Within GGA-PBE, ScNiSi (space group Pnma, No. 62) is found to have a K<sub>0</sub> of 134 GPa.

rhenium(IV) oxide (ReO<sub>2</sub>) (space group I4/m, No. 87) was studied in r²SCAN, where its K<sub>0</sub> equals 206 GPa.

Be<sub>4</sub>SiB<sub>4</sub> (space group Cc, No. 9) was studied in GGA-PBE, where its K<sub>0</sub> equals 172 GPa.

Tl<sub>4</sub>BaSnTe<sub>4</sub> (space group R-3m, No. 166) was studied in r2SCAN+rVV10, where its K<sub>0</sub> equals 25 GPa.

Ni4SnGe (space group Pmn21) was studied in r²SCAN, where its K<sub>0</sub> equals 166 GPa.

Within GGA-PBE, Cr<sub>3</sub>FeB<sub>2</sub> (space group Fdd2, No. 43) is found to have a K<sub>0</sub> of 293 GPa.

Within r²SCAN, sodium germyl (NaGeH<sub>3</sub>) (space group R3m, No. 160) is found to have a K<sub>0</sub> of 14 GPa.

ScCu4Au (space group F-43m) was studied in r²SCAN, where its K<sub>0</sub> equals 145 GPa.

Within r²SCAN, ZrPdP (space group Pnma, No. 62) is found to have a K<sub>0</sub> of 176 GPa.

2H beta-cuprous thiocyanate was studied in r²SCAN, where its K<sub>0</sub> equals 53 GPa.

RbMo3Te3 (space group P63/m) was studied in r2SCAN+rVV10, where its K<sub>0</sub> equals 34 GPa.

Li<sub>3</sub>AuO<sub>3</sub> (space group P4<sub>2</sub>/mnm, No. 136) was studied in r2SCAN+rVV10, where its K<sub>0</sub> equals 84 GPa.

NaRh<sub>2</sub>Zn<sub>3</sub> (space group P6/mmm, No. 191) was studied in r²SCAN, where its K<sub>0</sub> equals 93 GPa.

Within r²SCAN, KAuS<sub>2</sub> (space group Pmmm, No. 47) (spin polarization neglected) is found to have a K<sub>0</sub> of 30 GPa.

Within r2SCAN+rVV10, Tl<sub>2</sub>C<sub>6</sub>S (space group R-3m, No. 166) is found to have a K<sub>0</sub> of 64 GPa.

Within r²SCAN, VMnBe4 (space group F-43m) (no spin) is found to have a K<sub>0</sub> of 187 GPa.